First-principles data

FNO$_6$Ti$_4$ in Cm, #8 by r2SCAN+U -> modulus of rigidity (G) 89 GPa, Young's modulus (Y) 228 GPa
Ca2TeI2 in Immm by HSE06+D3 -> magnetization M 0.0 Bohr magnetons per atom
Mg6Au3Sn in P4/mmm by PBEsol -> calculated bandgap 0.0 eV
N$_8$NbSc$_4$Zr$_3$ in I4/mmm, #139 by r2SCAN -> modulus of rigidity (G) 181 GPa, Young's modulus (Y) 437 GPa
AlCuGe$_2$N$_4$ in Pc, #7 by r2SCAN+rVV10 -> ΔH$_f$ -0.5 eV per atom
IrRhSb$_2$Se$_2$ in P2$_1$, #4 by r2SCAN -> density ρ 9.58 g/cm³, energy above the lowest-energy combination of other phases 1 meV atom⁻¹, cohesive energy of the solid 4.38 eV per atom
F$_8$Li$_2$OSTa$_2$ in P4/n, #85 by r2SCANh -> ΔH$_f$ -3.2 eV per atom
Mg$_2$O$_{12}$Si$_5$ in Ima2, #46 by r2SCAN -> ΔH$_f$ -3.0 eV per atom
Ba2Se7O16 in P1 by HSE06 -> calculated bandgap 4.6 eV
Ca$_2$N$_2$Ni in I4/mmm, #139 by r2SCAN -> modulus of rigidity (G) 54 GPa, Young's modulus (Y) 135 GPa
BCoO$_3$ in R$\bar{3}$c, #167 by r2SCAN, quasi-harmonic to first order -> direction-averaged linear expansion coefficient α$_L$(300 K) computed with the r2SCAN functional 5.0 ×10⁻⁶ K⁻¹, average linear thermal expansion coefficient from 300 to 1000 K calculated with r2SCAN 6.9 ×10⁻⁶ K⁻¹, thermodynamic Gruneisen parameter γ$_{th}$ at room temperature from the r2SCAN meta-GGA 1.14, isochoric temperature derivative of pressure at room temperature from r2SCAN 3.43 MPa/K
As$_6$CaCo$_3$FeNaTi$_2$W$_2$ in Pm, #6 by r2SCAN -> compression modulus 109 GPa
Mg4GaB4N in P-3m1 by r2SCAN -> volume 12 Å³ per atom
AlO$_4$RhZn in Imma, #74 by r2SCAN -> modulus of rigidity (G) 87 GPa, Young's modulus (Y) 228 GPa
ordered BeGe$_{0.5}$Si$_{0.5}$N$_2$ in I$\bar{4}$, #82, temperature: 300, bands: hse06, carriers: holes, doping: 19 by perturbation theory (r2SCAN) -> electronic dielectric constant supplied to AMSET 4.6
V2O5 in Pmmn, (001) surface by r2SCAN -> surface energy σ 0.1 J/m^2